First-principles data

When an O atom (bonded to 1 In, 1 Ga and 2 Zn; 2.50 Å from the defect) at an O vacancy holding one H (charge +1; as H on metal; the missing O was bonded to 2 Ga and 1 Zn; nearest metals Ga at 1.7 Å, Zn at 1.8 Å, Ga at 2.1 Å, Zn at 3.6 Å and In at 3.6 Å) in non-crystalline InGaZnO4 formed by cooling at 3 kelvin per picosecond is calculated with LAK on r2SCAN geometries (remark: such values missed their lab check; a learned potential made the glass; includes a lasting rearrangement of the glass), the ¹⁷O QCC (C_Q) is -3.57 MHz.